DFT results

Calculations on the Sc_Hf–H_i complex in orthorhombic hafnium oxide (Pca2_1) (charge -1, spin 1/2, about C1 symmetry, nucleus: O with 4 Hf at 2.11 to 2.27 Å, 2.7 Å from the atom with the most spin) with HSE (remark: this charge is never the stable one; the electron may be partly the host's own; the sign means little, as η is near 1) yield a nuclear quadrupole coupling constant of ¹⁷O of -1.14 MHz and a nuclear quadrupole coupling asymmetry η of 0.93.